PET-OMat-S (machine-learned potential) predicts that MgIn2Se4 (magnesium indium selenide) [I-42m, No. 121] has a heat of formation of -0.75 eV/atom. PBEsol predicts that Hg1 Mg1 Pb1 Sn1 Te4 [P2/m, No. 10] has a heat of formation of -0.34 eV/atom. PBEsol predicts that La4Ga2Al4SnGe [Imm2] has a heat of formation of -0.64 eV/atom. SevenNet-l3i5 (machine-learned potential) gives ZrCuAg2 [I4/mmm] a heat of formation of 0.01 eV/atom. r2SCAN+D3(BJ) gives In3Al2Sb3As2 [R3m] a heat of formation of -0.26 eV/atom. PBEsol predicts that ScCuSnS3 (scandium copper tin sulfide) [Cmc21, No. 36] has a heat of formation of -1.06 eV/atom. SevenNet-l3i5 (machine-learned potential) predicts that TiWB2 (titanium tungsten boride) [Amm2, No. 38] has a heat of formation of -0.81 eV/atom. r2SCAN+rVV10 predicts that Sc2Ti3N4 [P-3m1] has a heat of formation of -1.95 eV/atom. BLYP gives BaSr2CdTe4 (barium strontium cadmium telluride) [Cmmm, No. 65] a heat of formation of -1.44 eV/atom. PBEsol predicts that S1 Se1 Zr3 [Cmcm, No. 63] has a heat of formation of -1.22 eV/atom. PET-OMAD-S (machine-learned potential) gives BaPdP (barium palladium phosphide) [P63/mmc, No. 194] a heat of formation of -0.95 eV/atom. PBEsol predicts that intermetallic Mg2TiZn6 [P6/mmm, No. 191] has a heat of formation of -0.13 eV/atom.